Computed values

Crystal & Symmetry & System & Functional & Result \\
\hline
hexagonal RhTl & P6/mmm & (0001) surface, sites: 1 & RPA, on RPBE's structures & adsorption energy of OH in the RPA 0.19 eV \\
orthorhombic Au2AlGe3As & Pmma & (001) surface, sites: 1 & RPA, on RPBE's structures & adsorption energy of OH in the RPA 1.16 eV \\
PdAs3 & Im-3 & (110) surface & RPA, on RPBE's structures & adsorption energy of OH in the RPA 0.36 eV; adsorption energy of O in the RPA 0.71 eV; adsorption energy of O less that of OH in the RPA 0.36 eV \\
tetragonal Pd7SbAs2 & I4/mmm & (001) surface & RPA, on RPBE's structures & adsorption energy of OH in the RPA 0.67 eV; adsorption energy of O in the RPA 1.51 eV; adsorption energy of O less that of OH in the RPA 0.84 eV \\
potarite (PdHg) & P4/mmm & (101) surface, sites: 1 & RPA, on RPBE's structures & adsorption energy of OH in the RPA 1.03 eV \\
orthorhombic Rh2Bi & Pnma & (001) surface, sites: 1 & RPA, on RPBE's structures & adsorption energy of OH in the RPA 0.08 eV \\
kotulskite (PdTe) & P63/mmc & (10-10) surface, sites: 1 & RPA, on RPBE's structures & adsorption energy of OH in the RPA 1.11 eV \\
NiRhBi4 & P21/c & (001) surface & RPA, on RPBE's structures & adsorption energy of OH in the RPA 0.53 eV; adsorption energy of O in the RPA 1.24 eV; adsorption energy of O less that of OH in the RPA 0.71 eV \\
orthorhombic PdAu2 & Immm & (101) surface, sites: 1 & RPA, on RPBE's structures & adsorption energy of OH in the RPA 1.18 eV \\
Pd3Cu2Au4Sn & Cmmm & (010) surface, sites: 1 & RPA, on RPBE's structures & adsorption energy of OH in the RPA 1.03 eV \\
Pt3GeBi5 & P31m & (0001) surface & RPA, on RPBE's structures & adsorption energy of OH in the RPA -0.22 eV; adsorption energy of O in the RPA 0.77 eV; adsorption energy of O less that of OH in the RPA 0.99 eV \\
rhombohedral ScZrCu2As3 & R3m & (0001) surface, sites: 1 & RPA, on RPBE's structures & adsorption energy of OH in the RPA 1.13 eV \\